{"formula": "Al1 As2 Ga1 Sc2 V2", "sg": "P2_1", "case": "2/2 SL", "xc": "DFT-PBEsol", "avg. distance from Al to its 10 NNs [Å]": 2.717, "avg. distance from Ga to its 10 NNs [Å]": 2.722}